DFT results

PBEsol on HSE06 geometries gives a vacancy–O defect pair (V_Si–O_C) in 3C-SiC (3C polytype, charge 0, spin 1, about C3v symmetry, nucleus: Si with 4 C at 1.83 to 1.91 Å, 1.83 Å from the atom with the most spin, mean of 6 alike) (remark: the isotropic part lacks core polarization) an A_iso(²⁹Si) of 7.89 MHz and a ²⁹Si anisotropic HFCC A_aniso (A∥ = A_iso + 2A_aniso) of -0.47 MHz.
r2SCAN on HSE06 geometries gives a H–Fe defect pair (H_i–Fe_i) in Si (charge +1, spin 1, about Cs symmetry, nucleus: Si with 4 Si at 2.34 to 2.36 Å and 1 H at 2.41 Å, 4.63 Å from the atom with the most spin) (remark: the isotropic part lacks core polarization) an A_iso(²⁹Si) of 11.2 MHz and a ²⁹Si anisotropic HFCC A_aniso (A∥ = A_iso + 2A_aniso) of 0.45 MHz.
DD-PBE0 on HSE06 geometries gives a C–Al defect pair (C_Si–Al_Si) in quartz (SiO2) (No. 154) (charge 0, spin 1/2, about C1 symmetry, nucleus: Si with 4 O at 1.60 to 1.66 Å, 1.66 Å from the atom with the most spin) (remark: the isotropic part lacks core polarization) an A_iso(²⁹Si) of 39.4 MHz and a ²⁹Si anisotropic HFCC A_aniso (A∥ = A_iso + 2A_aniso) of -0.63 MHz.
DFT-HSE06 gives a H–Mg defect pair (H_i–Mg_Si) in β-Si3N4 (charge 0, spin 1/2, about Cs symmetry, nucleus: Si with 4 N at 1.74 Å, 3.3 Å from the atom with the most spin, mean of 2 alike) (remark: the isotropic part lacks core polarization) an A_iso(²⁹Si) of 3.86 MHz and a ²⁹Si anisotropic HFCC A_aniso (A∥ = A_iso + 2A_aniso) of -0.48 MHz.
DD-PBE0 on HSE06 geometries gives an oxygen divacancy (V_O–V_O) in orthorhombic Si2N2O (No. 36) (charge -1, spin 1/2, about Cs symmetry, nucleus: Si with 1 O at 1.64 Å and 3 N at 1.72 to 1.74 Å, 3.07 Å from the atom with the most spin, mean of 2 alike) (remark: the isotropic part lacks core polarization) an A_iso(²⁹Si) of -14.8 MHz and a ²⁹Si anisotropic HFCC A_aniso (A∥ = A_iso + 2A_aniso) of -0.66 MHz.